When an In–Na defect pair (In_Sn–Na_Sn) in tetragonal OSn is calculated with HSE (remark: shallow levels aren't counted), the highest stable charge is 0 e and the lowest stable charge is -2 e.
When the (101) surface of Co2PuSi2 in I4/mmm (outermost layer Pu, subsurface Co) is calculated with r²SCAN, the work function is 2.39 eV.
We ran r²SCAN on a neutral Ti-site vacancy in anatase O2Ti in I4_1/amd (Ti-rich) and found that its formation energy is 13.39 eV.
When the (0001) surface of PrAuIn in P-62m (ending in Pr3Au over Au2In3) is calculated with r²SCAN, the work function is 2.85 eV.